[GGA-PBE] Mg2NiSc (#63): magnetic moment per atom = 0.00 μ_B/atom
[r²SCAN] KTl (#189): magnetic moment per atom = 0.00 μ_B/atom
[GGA-PBEsol] O6Rh2Ru (#136): magnetic moment per atom = 0.00 μ_B/atom
[GGA-PBE] GdPt2 (#227): magnetic moment per atom = 0.00 μ_B/atom [measured: saturation moment per atom 2.26 μB]
[r²SCAN+U] Cs2CaCoO4 (Pmn21): magnetic moment per atom = 0.00 μ_B/atom
[PBE0] B2GeO6Sr (#14): magnetic moment per atom = 0.00 μ_B/atom
[r²SCAN] Li2N3Ni2Sr2 (#139): magnetic moment per atom = 0.00 μ_B/atom
[r²SCAN] CsBiTa2O7 (Pmm2): magnetic moment per atom = 0.00 μ_B/atom
[r²SCAN] Ca3NaO6Ru (#167): magnetic moment per atom = 0.00 μ_B/atom
[r²SCAN+U] CoKO2 (#129) (remark: the magnetic order is undecided): magnetic moment per atom = 0.00 μ_B/atom
[r²SCAN+rVV10] hexagonal lanthanum oxysulfide: magnetic moment per atom = 0.00 μ_B/atom
[r²SCAN] K2Ge2O5 (P1): magnetic moment per atom = 0.00 μ_B/atom
[r²SCAN+D4] AsCl4N3S20 (#1): magnetic moment per atom = 0.00 μ_B/atom
[r²SCAN+rVV10] PdS2Br6 (P-1): magnetic moment per atom = 0.00 μ_B/atom
[r²SCAN+U+rVV10] Cl2I2MnTi (#164): magnetic moment per atom = 0.00 μ_B/atom
[r²SCAN+U] Ca3WO6 (R-3c): magnetic moment per atom = 0.00 μ_B/atom